According to LAK, Ni5Ga3 in Cmmm (with the a axis shorter than b) (remark: not checked against measurements) has a product ρλ of resistivity and mean free path (constant mean free path, along a) of 11.0 ×10⁻¹⁶ Ω m², a product ρλ of resistivity and mean free path (constant mean free path, along b) of 17.5 ×10⁻¹⁶ Ω m², a product ρλ of resistivity and mean free path (constant mean free path, along c) of 12.6 ×10⁻¹⁶ Ω m² and a product ρλ of resistivity and mean free path (constant mean free path, averaged over directions) of 13.2 ×10⁻¹⁶ Ω m².
At the DFT (PBEsol) level, the band of the Hf-Cl stretch of Cl bonded to Hf (the lower in wavenumber of 2 such; one mode per cell) at the reacting site after the step O-HfCl3* + N2H4 → O-HfCl2(NHNH2)* + HCl (earlier: HfCl4 binds at O-H and loses Cl as HCl) on SiO2(101) (α-cristobalite, 4.9 single silanols/nm²) (1.6 nm² per periodic cell) (remark: the product may have lower forms) shows a mean length of the stretching bonds of 2.410 Å.
At the LAK on r2SCAN geometries level, an In atom (neighbours O at 2.15, 2.15, 2.16, 2.20, 2.21 and 2.63 Å; nearest metal Ga at 3.13 Å; 4.08 Å from the defect) at an O vacancy holding one H (charge 0; as H on metal; the missing O was bonded to 2 In and 1 Ga; nearest metals Ga at 1.6 Å, In at 2.2 Å, In at 2.7 Å, Ga at 3.1 Å and Ga at 3.4 Å) in a-InGaO (In:Ga = 1:2) (remark: a learned potential made the glass; this form is never the stable one in HSE06) shows a net s spin on the atom (in its PAW sphere) of 0.003 electrons, a net p spin on the atom (in its PAW sphere) of -0.001 electrons and a net d spin on the atom (in its PAW sphere) of 0.000 electrons.
According to r2SCAN ΔSCF on r2SCAN+rVV10 geometries, a-Al2O3 with OH coverage of 7.2 nm⁻² (remark: one small patch, and a learned potential made the glass; the surface is metastable, as it has a lower form; its calibration, in a metal, may not carry over) has a core-level Al 2p3/2 binding energy (interior line, about 5 Å deep, from the vacuum level, calibrated to one measured line) of 79.20 eV.
At the r2SCAN+rVV10 level, wurtzite ZnO(10-10) (initially clean) at a coverage of 6.0 HBr/nm² (1.34 nm² slab cell) (remark: a rebuilt layer, which a real surface needn't reach) shows a mean Bader charge before the modification (lifted surface Zn bonded to 3 Br of the added atoms) of 1.24 e and a mean Bader charge after the modification (lifted surface Zn bonded to 3 Br of the added atoms) of 1.07 e.
According to scalar-relativistic Hartree-Fock, an isolated system of one neutral palladium atom and one neutral hafnium atom (pair energy minus the sum of the isolated-atom energies, lowest state found) (remark: not checked against measurements; lacks spin-orbit coupling, which matters here) has an interaction energy (1.8 Å apart) of 3.986 eV, an interaction energy (2 Å apart) of 0.844 eV and an interaction energy (2.2 Å apart) of -0.202 eV.
According to scalar-relativistic MP2, an isolated system of one neutral calcium atom and one neutral nickel atom (lowest electronic state obtained, classical binary collision, repulsive part of the potential only, energy in the centre-of-mass frame) (remark: not checked against measurements; far from CCSD(T), as second order isn't enough) has a momentum-transfer cross section (at 100 eV) of 3.00 Å², a momentum-transfer cross section (at 300 eV) of 1.83 Å², a momentum-transfer cross section (at 1000 eV) of 0.999 Å² and a momentum-transfer cross section (at 3000 eV) of 0.495 Å².
According to DFT (r2SCAN), Si on Al's site next to a vacancy of N in wurtzite AlN in P63mc (charge 0, atom: Si with 3 N at 1.82 to 1.85 Å, part of the defect) (remark: the vacancy's electrons may be shared out unevenly) has a Bader charge of Si (ground state) of 1.62 e.
At the harmonic transition-state theory on r2SCAN+rVV10//rev-vdW-DF2 level, the surface reaction Mo(NH)Br3(ads) → MoBr3(ads) + NH(ads) on Mo/N-terminated β-Mo2N(001) (remark: the same calculation in rev-vdW-DF2 missed its lab check on barriers; the program warned about an electronic state; a reactant or product has no intact minimum) shows a log10 of the forward rate constant in s⁻¹ (200 °C) of 2.0, a log10 of the forward rate constant in s⁻¹ (300 °C) of 4.0 and a log10 of the forward rate constant in s⁻¹ (400 °C) of 5.3.
According to DFT (r2SCAN), H interstitial in amorphous InGaZnO4 (cooling rate 3 K/ps) (q = -1, O–H group with O–Ga = 1.84, 1.99 Å and H···O = 1.54 Å to the next O) (remark: a learned potential made the glass; this method's wavenumbers just missed their lab check) has a harmonic O-H stretch wavenumber of 2740 cm-1, a O-H bond length of 1.017 Å and a Bader charge of H of 0.64 e.
According to a collision-limit estimate on ωB97M(2)//PBE0-D3(BJ), the gas-phase reaction TeH(iBu) → TeH + iBu (remark: not checked against measurements; spin-orbit coupling is treated only roughly) has a log10 of an upper bound on the high-pressure rate constant in s⁻¹ (200 °C) of -6.5, a log10 of an upper bound on the high-pressure rate constant in s⁻¹ (300 °C) of -2.2 and a log10 of an upper bound on the high-pressure rate constant in s⁻¹ (400 °C) of 0.8.
At the HSE06//r2SCAN+rVV10 level, the hydroxylated (010) face of beta-Ga2O3, originally bearing 5.8 terminal and 5.8 bridging OH per square nanometer, of which 2.9 per square nanometer are replaced by bromine (1.37 nm² slab cell) shows a highest occupied level of the slab's upper half (relative to vacuum) of -7.98 eV and a lowest unoccupied level of the slab's upper half (relative to vacuum) of -3.95 eV.
At the r2SCAN+rVV10 level, wurtzite AlN with Sc on 41.7% of the cation sites ((0001) film at -1% biaxial strain, one quasi-random Al28Sc20N48 cell) (remark: not checked against measurements) shows a longitudinal sound speed along c at open circuit of 8.49 km/s.
According to ωB97X-D3(BJ), gaseous [(AlF3)2]⁺ (doublet, cation of: aluminium trifluoride dimer) has a zero-point energy of 0.478 eV, a lowest harmonic wavenumber of 114 cm-1 and a highest harmonic wavenumber of 1024 cm-1.
At the r2SCAN with a full core hole level, an O atom (neighbours Ga at 1.89 Å (which has 4 O), In at 2.11 Å (6 O), Zn at 2.14 Å (4 O), In at 2.25 Å (6 O); 3.95 Å from the defect) at an O vacancy (charge +2; the missing O was bonded to 2 In, 1 Ga and 1 Zn; nearest metals Zn at 2.2 Å, Ga at 2.4 Å, In at 2.4 Å, In at 2.6 Å and Zn at 3.5 Å) in amorphous In-Ga-Zn oxide (In:Ga:Zn = 2:1:1) (remark: such values missed their lab check; a learned potential made the glass) shows a shift of the onset of the O K-edge absorption (relative to the same atom without the defect) of 0.22 eV and a shift of the centroid of the O K-edge absorption (relative to the same atom without the defect) of 0.05 eV.
According to ωB97M-V/C-PCM//B3LYP-D4, HF attack on a Si(CH3)2(NH2)-NHSiH3 cluster representing SiCN with Si–N bond rupture in aqueous medium (extra explicit waters: 3, etchant: 1 M, mechanism: associative) (remark: this method missed its lab check; probably overstates the barrier, as another protonated group would leave first; ωB97M-V's Si-N barriers are far below those from measured etch rates) has a Gibbs energy barrier at 25 °C (largest rise from the reactants or any minimum reached first) of 63.6 kJ/mol and a log10 of the Eyring rate per bond in s⁻¹ (25 °C, 1 mol/L of etchant) of 1.7.
At the HSE06 + Boltzmann transport with a constant mean free path level, CaPdCd in Pnma (r2SCAN structure, axes b < a < c) (remark: the same calculation in r2SCAN missed its lab check; a component's sign depends on the scattering that is assumed) shows an ordinary weak-field Hall coefficient at 295 K (negative if electron-like) (field along a) of -0.847 ×10⁻¹⁰ m³/C, an ordinary weak-field Hall coefficient at 295 K (negative if electron-like) (field along b) of -2.50 ×10⁻¹⁰ m³/C, an ordinary weak-field Hall coefficient at 295 K (negative if electron-like) (field along c) of -1.56 ×10⁻¹⁰ m³/C and an ordinary weak-field Hall coefficient at 295 K (negative if electron-like) (averaged over directions) of -1.63 ×10⁻¹⁰ m³/C.
At the DD-PBE0 level, a single Cl-for-O substitution in an amorphous oxide with cation composition In:Ga:Zn = 2:2:1 (site average, EF at the conduction-band edge, referenced to ½Cl2 and ½O2) (remark: a learned potential made the glass; not checked against measurements; some of its traps are shallow in r2SCAN, and may ionise in a larger cell) shows a formation energy (charge -1) of 2.82 eV.
At the harmonic transition-state theory on rev-vdW-DF2 level, the reaction Ru(C6H6)(chd)* → Ru(chd)* + C6H6* on Ru(0001) precovered with 3.8 NH per nm² (1.59 nm² cell, chd: 1,3-cyclohexadiene) (remark: this method missed its lab check on clean surfaces' barriers; the path may rise further; only an estimate, as no saddle converged; may be too fast, as any rise to the separated fragments isn't counted) shows a log10 of the forward rate constant in s⁻¹ (200 °C) of 2.9, a log10 of the forward rate constant in s⁻¹ (300 °C) of 4.5 and a log10 of the forward rate constant in s⁻¹ (400 °C) of 5.7.
At the r2SCAN-D4/SMD//B3LYP-D4 with no outer waters level, the aqueous conversion of [ZrF2(OH)2(H2O)2] (distorted octahedral, singlet) to [ZrF2(OH)2(H2O)3] (pentagonal bipyramidal, singlet) (equation balanced using liquid H2O) (remark: not checked against measurements) shows a standard Gibbs energy change at 25 °C of 21.1 kJ/mol.
At the harmonic transition-state theory on rev-vdW-DF2 level, CH3NH* → CH3* + NH* on Hf/N-terminated HfN(100) (remark: this method missed its lab check on barriers; the program warned about an electronic state) shows a log10 of the forward rate constant in s⁻¹ (200 °C) of -7.7, a log10 of the forward rate constant in s⁻¹ (300 °C) of -3.9, a log10 of the forward rate constant in s⁻¹ (400 °C) of -1.2 and a log10 of the backward rate constant in s⁻¹ (300 °C, per site at unit coverages) of -6.8.
According to HISS + one-dimensional multiphonon theory with HSE06 coupling, substitutional Rh (Rh_Ge) in Ge-I (spin magnetic moments of 1 and 0 μB in charge states 0 and -1, respectively) (remark: from an extrapolated curve; other routes probably dominate; such values missed their lab check badly, and real capture can be far faster) has a direct multiphonon capture cross-section at 300 K (hole capture at charge -1) of 2.4e-16 cm².
At the PBE0-D3(BJ) level, gaseous InCl3(CO) shows a In-Cl distance (centre to ligand) of 2.310 Å, a In-C distance (centre to ligand) of 2.579 Å, an intrinsic atomic orbital charge on the central In of 0.94 e and a Bader charge on the central In of 1.65 e.
At the LAK on r2SCAN geometries level, an O atom (bonded to 1 In, 1 Ga and 2 Zn at 1.85 to 2.35 Å) in amorphous In-Ga-Zn-O (In:Ga:Zn = 1:3:6) (defect-free, melt-quenched sample 1) (remark: such values missed their lab check; a learned potential made the glass) shows a quadrupole coupling C_Q of ¹⁷O of -2.73 MHz.
According to r2SCAN+rVV10, initially clean bixbyite In2O3(111) with 1.7 O atoms per nm² each replaced by 2 Br (1.78 nm² slab cell) has a shift of the vacuum level from the unmodified surface (against the potential deep in the slab) of 0.50 eV.
At the CCSD(T)//ωB97X-D3(BJ) level, gaseous ClO2F (name: fluorodioxochlorine) (remark: not checked against measurements) shows a vertical ionization energy of 12.94 eV, an adiabatic ionization energy (the cation is in loosely held pieces) of 12.34 eV, a vertical electron affinity of 0.12 eV, an adiabatic electron affinity (the anion is much stretched) of 2.26 eV and an anion vertical detachment energy (the anion is much stretched) of 4.02 eV.
According to a collision-limit estimate on CCSD(T)//PBE0-D3(BJ), the gas-phase reaction [Cu(NEt2)]2 → 2 Cu(NEt2) (remark: not checked against measurements) has a log10 of an upper bound on the high-pressure rate constant in s⁻¹ (200 °C) of -10.5, a log10 of an upper bound on the high-pressure rate constant in s⁻¹ (300 °C) of -5.2 and a log10 of an upper bound on the high-pressure rate constant in s⁻¹ (400 °C) of -1.5.
According to r2SCAN on HSE06 geometries, a F atom occupying an O lattice site (F_O) in rutile (TiO2) (charge 0, spin 1/2, about Cs symmetry, nucleus: Ti with 6 O at 1.88 to 2.01 Å, 2.84 Å from the atom with the most spin) (remark: not checked against measurements) has a quadrupole coupling eQVzz/h of ⁴⁷Ti of 24.5 MHz.
According to ωB97M-V//ωB97X-D3(BJ), the gas-phase dissociation SiEt3Cl⁺ → SiEt2Cl + C2H5⁺ (remark: not checked against measurements) has a dissociation energy at 0 K of 2.79 eV.
At the RPBE//r2SCAN+rVV10 level, the reaction ZrI4* → Zr vacancy + ZrI4(g) at a top Zr atom (originally bonded to already come out onto the surface, 6.4 Å from its site, and has 6 F) on m-ZrO2(-111) fluorinated to 18.0 F per nm² (1.33 nm² supercell with the surface rebuilt) (remark: not checked against measurements; a state may be metastable; includes a rearrangement of the surface; the surface has many rebuilt forms, and lower ones may exist; the surface is metastable, as it has a lower form) shows a desorption energy of the etch product of -0.05 eV.
According to DFT (r2SCAN), an O atom (neighbours Ga at 1.91 Å (which has 4 O), Ga at 1.94 Å (4 O), Ga at 1.96 Å (4 O); 2.22 Å from the defect) at an O vacancy (charge +1; the missing O was bonded to 3 Ga; nearest metals Ga at 1.6 Å, Ga at 1.8 Å, Ga at 1.9 Å, Ga at 3.3 Å and Zn at 3.5 Å) in a-GaZnO (Ga:Zn = 2:1) (remark: not checked against measurements; a learned potential made the glass; it may ionize in a larger cell; this form is never the stable one in HSE06) has an isotropic ¹⁷O hyperfine coupling of -121 MHz, a principal ¹⁷O hyperfine value (smallest in size) of -112 MHz, a principal ¹⁷O hyperfine value (middle in size) of -112 MHz and a principal ¹⁷O hyperfine value (largest in size) of -139 MHz.
According to B2GP-PLYP-D3(BJ)//ωB97X-D3(BJ), the gas-phase dissociative electron attachment e⁻ + SiF3(OtBu) → SiF3⁻ + OtBu (remark: not checked against measurements) has a thermochemical threshold energy at 0 K of 3.21 eV.